Task: estimate the r2SCAN+rVV10 result for I4/mmm In(110) on I4/mcm Zr2Ni(211).
Answer: separation work 2.94 J/m2, shortest interatomic distance across the interface 2.60 Å and contact potential difference Φ(In) − Φ(Zr2Ni) 0.00221 eV

Task: estimate the r2SCAN+rVV10 result for face-centered cubic Au(111) on top of monoclinic Cu2SiSe3(010).
Answer: shortest interatomic distance across the interface 2.33 Å and interface dipole potential 0.288 eV

Task: estimate the r2SCAN+rVV10 result for TiSi2(001) (Cmcm) on top of tetragonal BaAl2Te4(100) (remark: this method failed a lab check: work of separation).
Answer: separation work 0.398 J/m2

Q: What does r2SCAN+rVV10 give for cubic LaMg2(100) on top of B1 MgO(100) (remark: this method failed a lab check: work of separation)?
A: The separation work is 0.632 J/m2.

Q: What does r2SCAN+rVV10 with HSE06 band edges give for hexagonal MoTe2(0001) covered by monoclinic As2Te3(001), coincidence cell 2?
A: The VBM of As2Te3 relative to MoTe2 is 0.376 eV and the CBM of As2Te3 relative to MoTe2 is -0.168 eV.

Task: estimate the r2SCAN+rVV10 with HSE06 band edges result for the face-centered cubic Rh(110)/monoclinic YTaO4(001) interface, coincidence cell 2 (remark: this method failed a lab check: a barrier's change between two metals on one substrate).
Answer: electron barrier height 1.83 eV and hole barrier height 3.80 eV

Q: What does r2SCAN+rVV10 give for ThBC [P4_122, #91]?
A: The bulk modulus is 138 GPa.

Task: estimate the r2SCAN+rVV10 with HSE06 band edges result for Pm-3m SrHg(100) on Fm-3m NaCl(100), fit 2 (remark: this method failed a lab check: a barrier's change between two metals on one substrate).
Answer: electron barrier height 2.40 eV and hole barrier height 4.28 eV

Task: estimate the r2SCAN+rVV10 result for face-centered cubic Au(111) on top of α-SrTa2O6(100).
Answer: shortest interatomic distance across the interface 2.43 Å and interface dipole potential 1.10 eV

Q: What does HSE06 + SOC give for the Ge/ZnS0.1875Se0.75Te0.0625 heterojunction, coherently strained to (110)-oriented GaAs?
A: The VBM of Ge relative to ZnS0.1875Se0.75Te0.0625 is 1.49 eV, the theoretical band gap E_g of Ge is 0.711 eV and the theoretical band gap E_g of ZnS0.1875Se0.75Te0.0625 is 2.24 eV.

Task: estimate the r2SCAN+rVV10 with HSE06 band edges result for cubic BaSnO3(110) covered by ferroelectric orthorhombic HfO2(110).
Answer: VBM of HfO2 relative to BaSnO3 -0.128 eV and CBM of HfO2 relative to BaSnO3 3.33 eV

Q: What does r2SCAN+rVV10 give for P4/nmm HfSiS(001) on Pnma Rb2ZnCl4(001) (remark: this method failed a lab check: work of separation)?
A: The separation work is 0.249 J/m2.

Q: What does r2SCAN+rVV10 give for cubic CaO(100) on top of cubic BaZrO3(100)?
A: The separation work is 0.951 J/m2, the shortest interatomic distance across the interface is 2.24 Å and the interface dipole potential is -1.05 eV.

Q: What does r2SCAN+rVV10 with HSE06 band edges give for monoclinic ZrSe3(001) covered by skutterudite CoSb3(110)?
A: The VBM of CoSb3 relative to ZrSe3 is 0.340 eV and the CBM of CoSb3 relative to ZrSe3 is 0.187 eV.

Q: What does r2SCAN+rVV10 give for Ti5Si2Sb2 [Cmce]?
A: The magnetization M is 0.0 μ_B/atom.

Q: What does r2SCAN+rVV10 give for hexagonal V2AlC(0001) on top of face-centered cubic Pd(111)?
A: The separation work is 5.43 J/m2, the shortest interatomic distance across the interface is 2.30 Å and the contact potential difference Φ(V2AlC) − Φ(Pd) is -0.408 eV.

Q: What does r2SCAN+rVV10 give for orthorhombic Ba2ZnAs2(010) on top of cubic GaN(110)?
A: The separation work is 0.999 J/m2, the shortest interatomic distance across the interface is 2.36 Å and the interface dipole potential is -1.99 eV.

Task: estimate the r2SCAN+rVV10 result for Fm-3m Xe(100) on Fm-3m K2PtCl6(100).
Answer: separation work 0.0712 J/m2, shortest interatomic distance across the interface 3.98 Å and interface dipole potential -0.0405 eV

Q: What does r2SCAN+rVV10 give for 2L-BiSe2O5(OH) (remark: this method failed a lab check: normal stiffness)?
A: The normal traction–separation stiffness is 59.7 GPa/nm.

Task: estimate the HSE06 with r2SCAN's spin-orbit shift result for GeI2 on HfNBr.
Answer: theoretical band gap E_g of HfNBr 2.97 eV and theoretical band gap E_g of GeI2 2.66 eV

Task: estimate the r2SCAN+rVV10 result for P42/mnm IrO2(110) on P-3m1 HfS2(0001) (remark: this method failed a lab check: work of separation).
Answer: separation work 0.395 J/m2

Task: estimate the r2SCAN+rVV10 result for C2/m Ni3Sn4(100) on P4/nmm ThOS(001), fit 2 (remark: this method failed a lab check: work of separation).
Answer: separation work 1.47 J/m2

Q: What does r2SCAN+rVV10 with HSE06 band edges give for tetragonal ZnGa2Te4(001) covered by orthorhombic PtGeSe(010), coincidence cell 3?
A: The VBM of PtGeSe relative to ZnGa2Te4 is 0.0189 eV and the CBM of PtGeSe relative to ZnGa2Te4 is -0.623 eV.

Q: What does r2SCAN+rVV10 with HSE06 band edges give for cubic PrN(100) covered by cubic ZnTe(100), coincidence cell 2 (remark: 4f levels left out)?
A: The VBM of ZnTe relative to PrN is 0.281 eV and the CBM of ZnTe relative to PrN is 1.90 eV.